*SiH2N(C(CH3)(NCH(CH3)2))(CH(CH3)2) → *SiHN(C(CH3)(NCH(CH3)2))(CH(CH3)2) + *H step on copper (111) by harmonic transition-state theory on rev-vdW-DF2 (remark: this method missed its lab check on barriers) => log10 of the forward rate constant in s⁻¹ (200 °C) 8.5, log10 of the forward rate constant in s⁻¹ (300 °C) 9.3, log10 of the forward rate constant in s⁻¹ (400 °C) 9.9, log10 of the backward rate constant in s⁻¹ (300 °C, per site at unit coverages) 11.1
amorphous In-Ga-Zn oxide (In:Ga:Zn = 1:1:2), O atom (bonded to 1 In and 3 Zn; 2.71 Å from the defect) at interstitial H (charge -1; as H on metal; nearest metals Zn at 1.7 Å, In at 2.1 Å, Zn at 2.3 Å, Ga at 2.6 Å and In at 3.2 Å) by r2SCAN meta-GGA (remark: not checked against measurements; a learned potential made the glass; usually not the lowest form at this charge; without the cell's charged background, about 0.2 eV higher per unit of positive charge; with the core hole its sign may differ) => initial-state O 1s binding-energy shift (relative to its element's mean in the defect-free film) -0.76 eV, initial-state O 1s binding-energy shift (relative to the same atom without the defect) -0.40 eV
low-density non-crystalline InGaZnO4 (mass density 5.24 g/cm³), Ga atom (bonded to 4 O at 1.82 to 1.88 Å) (the lower in coupling of 2 such), pristine, quenched model 3 by r²SCAN with semicore states (remark: such values missed their lab check; a learned potential made the glass) => quadrupole coupling C_Q of ⁷¹Ga 15.3 MHz
adsorbate-free Ru(0001), Ga atom (bonded to 3 C, and to 3 Ru of the surface) of intact adsorbed GaMe3, surface coverage 0.99 nm⁻² by r²SCAN+rVV10 (remark: at best metastable, as a reacted form is lower) => shortest bond length Ga-C 2.02 Å, longest bond length Ga-C 2.03 Å, bond length Ga-Ru (to the surface) 2.58 Å, height above the adsorbate-free surface's top heavy atom 2.1 Å
HfZrO4 [Cmmm], interstitial Cu by G₀W₀@r²SCAN + r²SCAN relaxation energies (remark: a lower state may be missing; less sure for a partly filled d or f shell; the host's gap may be too narrow; not converged with the cell's size; not checked against measurements) => transition level above valence band (+2/+1) 2.48 eV
clean Si(001)-(2×1), reaction GeH3CH3(g) → GeH2CH3* + H* (dissociative adsorption) at neighbouring atoms of two dimers in one row (bare Si and bare Si), 2.36 nm² supercell by transition-state theory on rev-vdW-DF2//r²SCAN+rVV10 (remark: r2SCAN+rVV10 missed its lab check on barriers) => log10 of the rate constant of crossing the barrier in s⁻¹ (from the adsorbed state, 800 °C) 10.9, log10 of the rate constant of crossing the barrier in s⁻¹ (from the adsorbed state, 1000 °C) 11.2
gas-phase silylation reaction Al(C2H5)3 + SiH4 → Al(C2H5)2(SiH3) + C2H6 by PW6B95-D3(BJ)//ωB97X-D3(BJ) (remark: not checked against measurements) => reaction enthalpy at 298 K -18.5 kJ/mol
methylated amorphous SiO2 (a model of SiOCH), with 2.8 Si-CH3 and 1.4 OH per nm², (1,3-cyclohexadiene)(p-cymene)ruthenium adsorbed on a full inhibitor layer of (dimethylamino)trimethylsilane (bound by SiMe3(NMe2) + H* → SiC3H9* + C2H7N; 0.7 per nm²), 1.45 nm² cell, gas at 10 Pa by transition-state theory on HSE06-D3(BJ)//r²SCAN+rVV10 (remark: not checked against measurements; one patch of a glass that a learned potential made; the slab may have a lower form; with estimated vibrations) => log10 of the equilibrium fractional coverage by the intact molecule, ignoring reactions (250 °C) -7.3
adsorbate-free Ir(111), C atom (bonded to 3 H and C; one of 4 alike) of intact adsorbed Si(OEt)4, surface coverage 0.98 nm⁻² by r²SCAN ΔSCF on r²SCAN+rVV10 geometries (remark: its lab check passed, but had no case like this) => core-level C 1s binding energy (from the Fermi level, calibrated to one measured line) 284.54 eV
amorphous HfO2 with 6.7 OH per nm², reaction Hhfac → hfac* + H* (by O-H scission; Hhfac = hexafluoroacetylacetone (enol)), 1.19 nm² cell by r²SCAN+rVV10 (remark: not checked against measurements; one patch of a glass that a learned potential made) => reaction energy (from the separated reactants to the adsorbed products) -1.80 eV
bare Mo(110), Cl atom (bonded to 3 Mo of the surface; one of 2 alike) of reacted TiCl4 (split into Cl2Ti (on Mo) and 2 × Cl (on Mo)), coverage 0.89 per nm² by RPBE ΔSCF on r²SCAN+rVV10 geometries (remark: not checked against measurements; other products may be lower) => core-level Cl 2p3/2 binding-energy shift (relative to Cl bonded to Ti in gaseous TiCl4, after adding the adsorbate-free surface's work function) -1.98 eV
Al diffusion along the coincidence interface of Cu(111) with β-Si3N4(0001), 9:1 supercell match, relative rotation 0°, with the strain (-0.3% and -0.3%) applied to Si3N4 by r2SCAN meta-GGA (remark: this method missed its lab check; an idealized interface) => segregation energy from its most stable site in bulk Cu (negative if bound) -0.28 eV
single argon atom on a suspended graphene membrane with one six-membered ring removed and the 6 pore-rim atoms replaced by nitrogen by transition-state theory on rev-vdW-DF2 on r²SCAN+rVV10 geometries (remark: not checked against measurements; rough, by a factor of ten or more; no tunnelling) => log10 of the rate of crossing the barrier through the sheet in s⁻¹ (per opening, from the gas at 1 bar, 25 °C) -6.7, log10 of the rate of crossing the barrier through the sheet in s⁻¹ (per opening, from the gas at 1 bar, 400 °C) 0.5
amorphous ternary oxide containing indium and zinc in a mole ratio of 1 to 1, O atom (bonded to 4 In; 2.86 Å from the defect) at interstitial H (charge -1; as H on metal; nearest metals In at 1.8 Å, Zn at 2.3 Å, Zn at 2.7 Å, Zn at 2.9 Å and Zn at 3.0 Å) by LAK on r²SCAN geometries (remark: such values missed their lab check; a learned potential made the glass; usually not the lowest form at this charge; includes a lasting rearrangement of the glass) => quadrupole coupling C_Q of ¹⁷O 1.26 MHz
H-covered Si(001)-2×1, with one Ga atom in the nearest like top site that isn't bonded to the site, reaction H* + H* → H2(g) (recombinative desorption) at the two atoms of one dimer (Si-H and Si-H), no H on Ga, 2.36 nm² cell by transition-state theory on HSE06-D3(BJ)//r²SCAN+rVV10 (remark: r2SCAN+rVV10 missed its lab check on barriers) => log10 of the rate constant of crossing the barrier in s⁻¹ (400 °C) -5.8, log10 of the rate constant of crossing the barrier in s⁻¹ (600 °C) -1.4, log10 of the rate constant of crossing the barrier in s⁻¹ (800 °C) 1.4, log10 of the rate constant of crossing the barrier in s⁻¹ (1000 °C) 3.3
a-Al2O3 functionalized with OH at 7.2 groups/nm², C atom (in CH2O; bonded to 2 H and O, and to O of the surface) of reacted HCHO (turned into CH3O2 (with OH from the slab, on Al)), surface coverage 0.90 nm⁻² by PBEsol ΔSCF on r²SCAN+rVV10 geometries (remark: not checked against measurements; one small patch, and a learned potential made the glass; the surface is metastable, as it has a lower form; other products may be lower) => core-level C 1s binding-energy shift (relative to C bonded to 2 H and O in gaseous HCHO) -2.05 eV
isolated Mg⁰–Pd⁰ atom pair, collision treated classically, repulsive wall only, lowest state found, as a function of relative translational energy by scalar-relativistic MP2 (remark: not checked against measurements; less sure, as one determinant describes the pair poorly) => momentum-transfer cross section (at 1000 eV) 1.06 Å², momentum-transfer cross section (at 3000 eV) 0.503 Å²
gas-phase reaction PH2(OtBu) → PH + tBuOH by transition-state theory on PBE0-D3(BJ) (remark: not checked against measurements; the products need a change of spin) => log10 of the high-pressure rate constant in s⁻¹ (200 °C) -14.4, log10 of the high-pressure rate constant in s⁻¹ (300 °C) -9.4, log10 of the high-pressure rate constant in s⁻¹ (400 °C) -6.0
amorphous oxide with a metal composition of In:Ga:Zn = 1:3:6, metal atom (of those within 4 Å) whose 1s level changes most at an O vacancy (charge +2) by HSE06 on r²SCAN geometries (remark: such values missed their lab check; a learned potential made the glass; some sites aren't minima in HSE06; some sites include a lasting rearrangement of the glass) => size of the quadrupole coupling C_Q of ⁶⁷Zn (mean over 12 sites where that is Zn) 46.6 MHz, size of the quadrupole coupling C_Q of ⁶⁷Zn (lowest of 12 sites where that is Zn) 13.1 MHz, size of the quadrupole coupling C_Q of ⁶⁷Zn (highest of 12 sites where that is Zn) 59.2 MHz, scatter (1σ) of the size of the quadrupole coupling C_Q of ⁶⁷Zn (over 12 sites where that is Zn) 14.8 MHz, size of the quadrupole coupling C_Q of ⁶⁷Zn (mean over the 9 sites where it's bonded to 3 O) 54.1 MHz, size of the quadrupole coupling C_Q of ⁶⁷Zn (mean over the 3 sites where it's bonded to 4 O) 24.0 MHz
surface reaction SiHCl_ads → SiH_ads + Cl_ads on NiSi(111), Ni/Si termination by rev-vdW-DF2 (remark: this method missed its lab check) => activation barrier from the adsorbed reactant 0.26 eV
H atom loss from gaseous CH3Br to form CH2Br by PBE0-D3(BJ)//ωB97X-D3(BJ) (remark: not checked against measurements) => bond dissociation energy at 0 K 4.11 eV
the aqueous oxidation of the Si-H bond of SiHF2-H by peracetic acid, 3 further explicit waters, etchant at 1 mol/L, multistep oxidation by B3LYP-D4/C-PCM (remark: this method missed its lab check) => Gibbs energy rise at 25 °C (between the two points that set ωB97M-V's barrier) 55.5 kJ/mol
the gas-phase dissociative electron attachment e⁻ + W(iPr)Cl5 → WCl5 + iPr⁻ by ωB97M-V//ωB97X-D3(BJ) (remark: not checked against measurements) => thermochemical threshold energy at 0 K 0.98 eV
gas-phase reaction Zn(C2H5)Cl → ZnHCl + C2H4 by ωB97M(2)//PBE0-D3(BJ) (remark: not checked against measurements) => reaction enthalpy at 298 K 109.6 kJ/mol